First-principles data

With WC, we obtain for GeO6Si2 (space group C2) an average electron effective mass of 0.53 m_e.